Q: What does r²SCAN give for Ti2NiRh5 (Pbam)?
A: The modulus of rigidity (G) is 129 GPa and the elastic modulus is 330 GPa.

Task: estimate the rev-vdW-DF2 result for Pb6S5 (C2/m).
Answer: formation energy per atom -0.46 eV/atom

Q: What does r2SCAN+U give for Rb3MnO3 (P2_1/c)?
A: The theoretical smallest valence-to-conduction band separation at the same k-point is 2.07 eV.

Q: What does r²SCAN give for BaAg3Al2 (P6/mmm)?
A: The mass density is 6.52 g/cm^3, the energy relative to the most stable decomposition products is 110 meV atom⁻¹, the E_coh is 3.15 eV/atom and the electronic density of states at the Fermi level N(EF) is 0.59 per eV per atom.